zincblende ZnTe (uniaxial strain ε = +0.8% along [111]) was studied in GLLB-SC, where its calculated smallest direct gap equals 1.899 eV. Experimentally, unstrained ZnTe (zinc blende, F-43m) has a band gap of 2.25 eV.

Rb2ZnGeS4 (I-42m) was studied in HSE06, where its calculated smallest direct gap equals 3.963 eV.

Within HSE06, ZnMgCd4Se5Te (Cm) is found to have a calculated smallest direct gap of 1.655 eV.

CsSrInCl6 (P312) was studied in HSE06, where its calculated smallest direct gap equals 5.351 eV.

InPO4 (Cmcm) (keeping the BiPO4 lattice) was studied in GW (G₀W₀@PBEsol), where its calculated smallest direct gap equals 2.917 eV.

ordered Mg0.5Cd0.5Te (R3m) was studied in HSE06, where its calculated smallest direct gap equals 2.154 eV.

Within optB86b-vdW, Al2Au2SSe3 (C2) is found to have a calculated smallest direct gap of 2.130 eV.

Ta2ZnO6 (C2/m) was studied in PBEsol, where its calculated smallest direct gap equals 3.974 eV. In experiments on Ta2ZnO6 (Pbcn), the band gap is 4.36 eV.

Within r2SCAN+D3(BJ), MgNaRbO2 (C2/c) (20 GPa) is found to have a calculated smallest direct gap of 4.812 eV.

SrLiP (P-6m2) (under biaxial strain of -2.4% in the (11-20) plane) was studied in HSE06, where its calculated smallest direct gap equals 1.779 eV, its total energy per atom referenced to zero strain equals 9.330 meV atom⁻¹ and its average in-plane normal stress (+ tensile, − compressive) equals -2.916 GPa.

PtRbO6I (P312) (under biaxial strain of -0.8% in the (11-20) plane) was studied in SCAN, where its calculated smallest direct gap equals 2.610 eV.

Within GAM, Be4HgS5 (I-4m2) (uniaxial strain ε = -2% along [110]) is found to have a calculated smallest direct gap of 2.406 eV.

Al3BP4 (Amm2) was studied in HISS, where its calculated smallest direct gap equals 2.160 eV.

Within AM05, CdCaPH (R-3m) (keeping the CaZnPH lattice) is found to have a calculated smallest direct gap of 1.934 eV.

Zn2Cd2SSe3 (P3m1) was studied in M05-2X, where its calculated smallest direct gap equals 4.280 eV.

Within HSE06, Sc2Sr3O6 (I4/mmm) (under biaxial strain of -2.4% in the (001) plane) is found to have a calculated smallest direct gap of 3.954 eV.